germanium selenide (GeSe), neutral vacant Ge site (Va(Ge)) in a sheet, Se-rich environment, 36 atoms per supercell by DFT-PBE => E_f 0.8 eV
CrRu2O6, atomically thin sheet by DFT-PBE => work function φ 6.8 eV
Ru2Ni in P-3m1 by DFT-PBE => DOS within ~0.2 eV of EF 1.390 states/eV per atom, mean Fermi speed 3.655 10⁵ m/s
L10 FePt in P4/mmm, (110) surface, 5.7 Å film by DFT-PBEsol => work function φ 5.1 eV
4H-tin diselenide, atomically thin sheet, thickness of 3 layers by DFT-HSE06 => calculated min. direct gap 1.401 eV [measured: bulk SnSe2 (CdI2 type, P-3m1): smallest direct gap = 1.97 eV (single crystal, 77 K, allowed direct transitions, optical absorption edge)]
AlB2-type manganese diboride, neutral interstitial B (B(i)), B-rich environment, 24 atoms per supercell by PET-OMat-S (machine-learned potential) => E_f 3.7 eV
TiSn2S6 in No. 12, atomically thin sheet, thickness of 2 layers by PBE+D3(BJ) => calculated band gap 0.5 eV
MoGaAs in No. 107, Pb-on-Mo substitution (Pb(Mo)), x_Pb = 11.1% by DFT-PBEsol => DOS within ~0.4 eV of EF 0.366 states/eV per atom
(10-10) wurtzite gallium arsenide surface in No. 186, thickness t = 10.3 Å by revPBE+D3(BJ) => conduction band minimum below the vacuum level 3.7 eV [measured: GaAs (F-43m): electron affinity = 4.07 eV (300 K)]
HfWO4 in No. 123 by DFT-PBE => DOS within ~0.2 eV of EF 0.668 states/eV per atom
(100) TiVO4 surface in No. 65, thickness t = 6.4 Å by DFT-PBEsol => work function φ 5.5 eV
SnSiGe2O8 in Immm by DFT-r2SCAN => mean atomic volume 10 Å^3/atom
(11-20) CdHgSSe surface in No. 160, thickness t = 8.5 Å by DFT-PBE (remark: doubtful: it includes the strain energy of another functional's geometry) => surface energy per unit area 0.2 J/m2
(001) Ni3Ga2Sb2 surface in No. 12, thickness t = 5.1 Å by DFT-PBE => surface energy per unit area 0.5 J/m2
(010) CoNiGeSi surface in No. 11, thickness t = 9.7 Å by RPBE => DOS within ~0.2 eV of EF 0.495 states/eV per atom
(10-10) 4H-zinc sulfide surface, thickness t = 13.3 Å by DFT-PBE => calculated band gap 1.8 eV [measured: bulk ZnS (4H, P63mc): band gap = 3.85 eV]
Ta2WReS8 in Pmm2, neutral Ta vacancy (site 2 of 2), 24-atom cell by rev-vdW-DF2 => DOS within ~0.4 eV of EF 0.537 states/eV per atom
(010) Ga3As2Sb surface in No. 44, thickness t = 18.5 Å by revPBE => ionization potential 4.5 eV
PbCdTe2 in No. 166, Al-on-Pb substitution (Al(Pb)), 1 out of 7 by DFT-PBE => calculated ε(lowest unoccupied) − ε(highest occupied) 0.000 eV
hafnium nitride (HfN) in No. 194, (10-10) face, thickness t = 8.2 Å by DFT-PBE => avg. NN distance rNN 2.220 Å, film thickness (nucleus to nucleus) 6.843 Å, shortest interatomic distance d_min 2.184 Å
(11-20) Hg3S2Te surface in No. 156, thickness t = 8.8 Å by DFT-r2SCAN => ionization potential 5.5 eV
(001) η-AuSn4 surface in No. 68, thickness t = 6.5 Å by DFT-PBEsol (remark: doubtful) => DOS within ~0.2 eV of EF 0.556 states/eV per atom
(110) TiPtSi surface in No. 216, thickness t = 6.3 Å by DFT-PBE => surface energy per unit area 2.1 J/m2
wurtzite aluminum antimonide by r²SCAN+D3(BJ) => calculated band gap 1.3 eV [measured: AlSb (zincblende, F-43m): band gap = 1.62 eV]